DFT results

compound & symmetry & method & volume [Å3/atom] \\
\hline
W₃Nb & #65 & WC & 16.2 \\